Computed values

LaZn2Al2 (I4/mmm), crystal structure from r2SCAN by r²SCAN+SOC + Boltzmann transport with a constant mean free path (remark: the same calculation in r2SCAN missed its lab check) => apparent carrier density from the size of the mean Hall coefficient at 295 K 1.15 ×10²² cm⁻³, Hall mobility at 295 K per nm of mean free path 3.15 cm²/(V s)
Ca3Ni7B2 (R-3m), crystal structure from r2SCAN by r²SCAN + Boltzmann transport with a constant mean free path (remark: this method missed its lab check; the bands' parts of the mean Hall coefficient nearly cancel, so unequal scattering could change even its sign; so anisotropic that a polycrystal's value can lie far from the mean) => apparent carrier density from the size of the mean Hall coefficient at 295 K 0.775 ×10²² cm⁻³, Hall mobility at 295 K per nm of mean free path 2.26 cm²/(V s)
9R metallic lithium, crystal structure from r2SCAN by HSE06 + Boltzmann transport with a constant mean free path (remark: the same calculation in r2SCAN missed its lab check) => apparent carrier density from the size of the mean Hall coefficient at 295 K 6.02 ×10²² cm⁻³, Hall mobility at 295 K per nm of mean free path 1.05 cm²/(V s)
SrCu4As2 (R-3m), crystal structure from r2SCAN by LAK + Boltzmann transport with a constant mean free path (remark: the same calculation in r2SCAN missed its lab check) => apparent carrier density from the size of the mean Hall coefficient at 295 K 0.903 ×10²² cm⁻³, Hall mobility at 295 K per nm of mean free path 2.03 cm²/(V s)
Y2CoGa8 (P4/mmm), r2SCAN structure by r²SCAN+SOC + Boltzmann transport with a constant mean free path (remark: the same calculation in r2SCAN missed its lab check; so anisotropic that a polycrystal's value can lie far from the mean) => apparent carrier density from the size of the mean Hall coefficient at 295 K 2.10 ×10²² cm⁻³, Hall mobility at 295 K per nm of mean free path 2.04 cm²/(V s)
Ni2Ga3 (P-3m1), crystal structure from r2SCAN by LAK + Boltzmann transport with a constant mean free path (remark: the same calculation in r2SCAN missed its lab check) => apparent carrier density from the size of the mean Hall coefficient at 295 K 2.32 ×10²² cm⁻³, Hall mobility at 295 K per nm of mean free path 1.92 cm²/(V s)
InTaSe2 (P-6m2), crystal structure from r2SCAN by HSE06 + Boltzmann transport with a constant mean free path (remark: the same calculation in r2SCAN missed its lab check; the lattice has imaginary phonons at 295 K in one or more functionals) => apparent carrier density from the size of the mean Hall coefficient at 295 K 1.22 ×10²² cm⁻³, Hall mobility at 295 K per nm of mean free path 2.27 cm²/(V s)
SrPtSi (P213), crystal structure from r2SCAN by HSE06 + Boltzmann transport with a constant mean free path (remark: the same calculation in r2SCAN missed its lab check) => apparent carrier density from the size of the mean Hall coefficient at 295 K 0.541 ×10²² cm⁻³, Hall mobility at 295 K per nm of mean free path 2.79 cm²/(V s)